DFT results

| formula | space group | system | theory | V/N [Å³ per atom] |
|---|---|---|---|---|
| titanium molybdenum silicide (TiMoSi2) | P21/m, no. 11 | ε_[001] = -3.6%, uniaxial | PBEsol | 14.0 |
| indium gallium nitride (InGaN2) | P63mc, no. 186 | under an applied pressure of 2 GPa | SevenNet-0 (machine-learned potential) | 12.9 |
| O3-sodium cobalt oxide | - | ε_[1-100] = +1.6%, uniaxial | r²SCAN | 9.4 |
| strontium aluminum zirconium oxide (SrAl2ZrO6) | P4/mmm, no. 123 | under an applied pressure of 6 GPa | PBEsol | 9.7 |
| Sn-Al compound Sn2Al | I4/mmm, no. 139 | ε_[110] = -1.5%, uniaxial | PBE | 24.6 |
| potassium sodium fluoride (KNaF2) | R-3m, no. 166 | - | r2SCAN+D3(BJ) | 14.9 |
| Ni-Ag-Cu-Ga compound Ni2Ag3Cu2Ga | Pmmm, no. 47 | under an applied pressure of 12 GPa | PBE | 13.1 |
| FePb2SbO6 | P4/mmm, no. 123 | under an applied pressure of 4 GPa | r²SCAN | 12.5 |